Simulation summary

Cd(OH)Cl in R3m by r2SCAN+rVV10, without spin-orbit coupling, over all directions -> electron effective mass 0.33 m_0
In₉Ga₄BiP₁₂ in R3 by r2SCAN -> average volume per atom 24.8 Å³ per atom
BiAlS₃ in C2/m by HSE06 -> calculated energy band gap 1.94 eV
Sr₄AsTe₂Br in I4/mmm by r2SCAN+rVV10 -> average volume per atom 34.9 Å³ per atom